First-principles data

- Sc2GaN3 (space group Immm): MACE-MPA-0 (machine-learned potential) mean atomic volume 11 Å³ per atom
- AlBNAs (space group R3m, No. 160), -1% uniaxial strain along [0001]: DFT (PBEsol) mean atomic volume 12 Å³ per atom
- D022 NbAl3 (space group I4/mmm), +1% uniaxial strain along [110]: PET-MAD-S 1.6 (machine-learned potential) mean atomic volume 16 Å³ per atom
- Au3Pb (space group Pm-3m): DFT (r2SCAN) mean atomic volume 20 Å³ per atom